r2SCAN run on TiCrIrZn (1 1 0) surface in F4̄3m, 6.4 Å film (remark: doubtful) finished: magnetization M = 0.78 μB per atom
r2SCAN run on Fe3In in P63/mmc, neutral In vacancy, 24-atom cell, In-rich finished: formation energy E_f = 2.53 eV
r2SCAN run on Y₃Sc₂Sb₃ in P6₃/mcm finished: N(E) within ~0.4 eV of EF = 0.769 states/eV per atom
PBEsol run on Sc₄Ir₇Ge₆ in Im3̄m, Ti_Sc, 1 in 8 finished: ΔE_sub = 1.09 eV
r²SCAN+D3(BJ) run on YSI in Pmmn (remark: doubtful) finished: electron effective mass = 0.73 m₀
WC run on Co₃Ga in Fm3̄m, Ir_Co (next to 8 Co), 1 in 24 finished: N(E) within ~0.4 eV of EF = 1.209 states/eV per atom, degree of spin polarisation around EF = -63.58 %, largest on-site spin moment = 1.700 μB
r²SCAN-L run on A15 V₃Au, Lu_Au, 25% Lu finished: N(E) within ~0.4 eV of EF = 1.311 states/eV per atom
PET-OMat-S (machine-learned potential) run on Sc₂CoSiGe (0 1 0) surface in C2/m, 5.9 Å film finished: specific surface energy = 1.76 J/m²
HSE06 run on CdHg2S3 in Imm2, (010) surface, 12.4 Å film finished: specific surface energy = 0.21 J/m²
optB88-vdW run on Hf₂V₃Fe in R3̄m finished: N(E) within ~0.4 eV of EF = 1.049 states/eV per atom
MS2 run on RuRh₂Ga₃ in P3̄m1 finished: N(E) within ~0.4 eV of EF = 0.224 states/eV per atom
HISS run on CuGa2Te4 in I-42m, (101) surface, 10.3 Å film finished: N(E) within ~0.2 eV of EF = 0.518 states/eV per atom
r2SCAN run on Ta₃Mo₄ (0001) surface in R3̄m, 13.0 Å film finished: specific surface energy = 3.67 J/m²
MACE-MPA-0 (machine-learned potential) run on Ti₃Pd₄In₂ (101̄0) surface in P3̄m1, 3.8 Å film finished: specific surface energy = 1.34 J/m²
PBEsol+DMFT run on CuFeSb in R3̄m, Mo_Fe, 1 in 8 finished: largest lasting magnetic moment of any d shell in the paramagnetic regime = 1.196 μB, largest instantaneous d-shell magnetic moment = 2.023 μB
PBEsol run on Pd₆CuGa₅ (0 0 1) surface in P2/m, 18.4 Å film finished: N(E) within ~0.2 eV of EF = 0.376 states/eV per atom
LDA run on MgTm (1 1 0) surface in Pm3̄m, 5.4 Å film (remark: doubtful: it includes the strain energy of another functional's geometry) finished: specific surface energy = 0.80 J/m²
r2SCAN run on BeCu in Pm-3m, (110) surface, 20.7 Å film finished: work function Φ = 5.14 eV
PBEsol run on IrGa₂ (101̄0) surface in P6̄2m, 6.1 Å film finished: specific surface energy = 1.48 J/m²
optB88-vdW run on Sc₂PtPd in Fm3̄m, Pd_Pt⁰, 32-atom cell, from the pure elements (remark: doubtful: it includes the strain energy of another functional's geometry) finished: formation energy E_f = 0.78 eV
PBEsol run on LaYMo2O8 in I-4m2 finished: E_form = -2.59 eV/atom
HSE06 run on Ti₃AlC in Pm3̄m, Ta_Ti, 1 in 24 finished: N(E) within ~0.4 eV of EF = 0.459 states/eV per atom
HSE12 run on Sr2Cu2CoO2S2 in I4/mmm, (100) surface, 7.6 Å film (remark: doubtful: it includes the strain energy of another functional's geometry) finished: specific surface energy = 0.70 J/m²
PBEsol run on FePt2Au, (11-20) film, about 8 Å thick, with Li for the outermost Au finished: magnetization M = 0.93 μB per atom